First-principles data

compound, space group, case, functional, result
AlInO3, No. 161, at the lattice parameters of ScInO3, HSE06, calculated min. direct gap 3.101 eV
Ge2Sb2S5, No. 8, under biaxial strain of +1% in the (001) plane, MACE-MPA-0 (machine-learned potential), volume 26 Å^3/atom